[r2SCAN+rVV10] Cd2NpI8 (C2/m): Np spin moment magnitude (with SOC) = 3.05 μB